Within a mean-field microkinetic model on rev-vdW-DF2 (worse than guessing on published processes), plasma-free ALD of Ru onto Ru(10-15) from Ru(C5H4Et)(2,4-Me2C5H5), O2 and H2, dosed in that order (doses: 10 Pa for 2 s then 100 Pa for 10 s then 100 Pa for 10 s, with 5 s purges, dmpd: 2,4-dimethylpentadienyl) (remark: this model missed its lab check; every site acts as a step edge in the model; the precursor already loosens a ligand as it lands; the model has no sink for the precursor's carbon, so any that stays limits growth; the precursor may go on decomposing, so the real window may end far lower; the film may be impure) is found to have an ALD window lower temperature limit, 50–400 °C scan of 150 °C. Mo deposition on an Mo(111) substrate by thermal ALD with sequential exposures to MoCl4 and then SiH4 (doses: 10 Pa for 2 s then 100 Pa for 10 s, with 5 s purges) was studied in a mean-field microkinetic model on RPBE//rev-vdW-DF2 (worse than guessing on published processes) (remark: this model missed its lab check; some by-products' volatility is assumed), where its ALD window lower temperature limit, 50–400 °C scan equals 350 °C and its upper temperature limit of the ALD window (scanned from 50 to 400 °C) equals 400 °C. thermal ALD of Pt on Pt(111) from Pt(acac)2, then O2, then CH3OH (doses: 10 Pa for 2 s then 100 Pa for 10 s then 100 Pa for 10 s, with 5 s purges, acac: acetylacetonate) was studied in a mean-field microkinetic model on optB88-vdW//rev-vdW-DF2 (worse than guessing on published processes) (remark: this model missed its lab check; depends on steps whose barriers are unknown; the model has no sink for the precursor's carbon, so any that stays limits growth), where its ALD window lower temperature limit, 50–400 °C scan equals 225 °C. Within a mean-field microkinetic model on optB88-vdW//rev-vdW-DF2 (worse than guessing on published processes), thermal ALD of Ni2Si on Ni-terminated δ-Ni2Si(100) (axes b < a < c) from Ni(dmap)2, then Si2Cl6, then H2 (doses: 10 Pa for 2 s then 100 Pa for 10 s then 100 Pa for 10 s, with 5 s purges, dmap: 1-dimethylamino-2-propoxide) (remark: this model missed its lab check; growth from the precursor alone may be false; the model has no sink for the precursor's carbon, so any that stays limits growth; some by-products' volatility is assumed; the window has gaps; near this end, a gap in growth may be false, as a full layer can jam in the model) is found to have an ALD window lower temperature limit, 50–400 °C scan of 125 °C.